Calculated properties

DFT-PBEsol gives CaNbN2 (R-3m) a modulus of rigidity of 148 GPa and a Young's modulus (Y) of 359 GPa.

r2SCAN+U gives a neutral vanadium-site vacancy in V3Si2O8 (Pc) (V-rich) a ΔEf of 2.95 eV.

DD-RSH-CAM with spin-orbit coupling gives thortveitite-type Sc2Ge2O7 a calculated DD-RSH-CAM direct–fundamental gap difference Eg,dir − Eg of 0.02 eV.

DFT-r2SCAN predicts that Ti2Ge(101) (Pnma) has an E_surf of 1.85 J/m^2.

DD-r2SCANH with spin-orbit coupling gives Cu2SiS3 (Cc) a difference between the lowest direct and fundamental band gaps (E_dir − Eg) in DD-r2SCANH of 0.00 eV.

r2SCAN+rVV10 predicts that alpha-LiAlO2 (R-3m) has a ρ of 3.45 g/cm^3, an energy relative to the most stable decomposition products of -89 meV/atom and an E_coh of 5.78 eV atom⁻¹. In the lab, it shows a density of 3.4 g/cm³ (α, theoretical density).

DFT-r2SCAN gives Ti3Al2O(211) (P4132) a vacuum work function of 3.66 eV.

DFT-r2SCAN predicts that Nowotny–Juza LiZnN has a ρ of 4.96 g/cm^3 and an E_coh of 2.99 eV atom⁻¹. As measured, it has a density of 4.61 g/cm³ (antifluorite type).